Computed values

HfO2(001) (monoclinic, clean surface), Ta atom (bonded to 5 Cl, and to O of the surface) of intact adsorbed TaCl5, coverage 0.95 per nm² by HSE06 ΔSCF on r2SCAN+rVV10 geometries (remark: not checked against measurements; the surface is metastable, as it has a lower form; at best metastable, as a reacted form is lower; less sure for a transition metal in a compound) => Ta 4f7/2 XPS peak shift in binding energy, referenced to Ta with 5 bonded Cl neighbours in TaCl5 vapour -1.19 eV
amorphous SiO2 surface with 4.1 OH groups per nm², band of the O-H stretch of hydrogen-bonded OH bonded to Ru and Si (one mode per cell) at the reacting site before the step O-H* + O-Ru(EtCp)* → (O)2Ru* + EtCpH (earlier: Ru(EtCp)(dmpd) binds at O-H and loses dmpd as Hdmpd; dmpd = 2,4-dimethylpentadienyl), 1.5 nm² cell by rev-vdW-DF2 (remark: such values missed their lab check in r2SCAN+rVV10; one small patch, and a learned potential made the glass) => harm. freq. 3230 cm^-1